- Mo4Pt3Ag (Cmm2), neutral N in an interstitial position (N_i), simulation box of 32 atoms: r2SCAN meta-GGA DOS near EF (about ±0.4 eV) 0.594 states/eV per atom
- BaZnGa (P6_3/mmc): TM (remark: doubtful: it includes the strain energy of another functional's geometry) E_form -0.24 eV per atom
- Ni4Au2Sn7 (C2/m): MACE-MPA-0 (machine-learned potential) incompressibility 87 GPa
- Ga3Se2S (P3m1), substitutional P impurity at the Se site (P_Se) (site 4 of 4), 1/12 substitution: rVV10 substitution energy E_sub 1.32 eV
- Mg4Ge2SnSiN8 (C2): HSE06 hybrid DFT computed bandgap 3.72 eV
- Co (cobalt) (Fm-3m), (111) surface, 8.0 Å thick film: DFT (PBEsol) γ_surf 2.41 J m⁻² [measured: Co (Fm-3m): mean surface energy = 1.95 J/m² (solid-vapour, near melting point)]
- Zr2Pd9Cu (P4/mmm): DFT (PBEsol) DOS near EF (about ±0.4 eV) 0.655 states/eV per atom
- MgTiGa2 (P4/mmm), Sn substituting for Mg, 1 in 8: LDA (VWN) DOS near EF (about ±0.4 eV) 0.485 states/eV per atom
- TiPd(110) surface (P4/mmm), 15.8 Å thick film: HSE06 hybrid DFT computed bandgap 0.00 eV
- BaAu4Bi (F-43m): HISS Poisson's ratio νH in the Hill approximation 0.369
- BaMg2S3 (Immm): DFT (PBEsol) incompressibility 58 GPa
- ordered CdS0.2Te0.8(100) surface (I-4m2), 9.0 Å thick film: r2SCAN meta-GGA γ_surf 0.28 J m⁻²
- Y4SiSeS2 (P2/m), neutral S vacancy (site 1 of 2), 32-atom cell, from the pure elements: rev-vdW-DF2 (remark: doubtful: it includes the strain energy of another functional's geometry) formation energy 4.94 eV
- MgRh2Al (P4/mmm), neutral Al on the Mg site (Al_Mg), simulation box of 32 atoms: r2SCAN meta-GGA average outward relaxation of the first-neighbor shell around the defect -0.025 Å, max. displacement of host atoms 0.052 Å
- TiPtSe4, isolated sheet: r2SCAN meta-GGA ionization potential (IP) 5.62 eV
- AuI (C2/m), sheet, 1 layer: MS0 me* 1.12 m0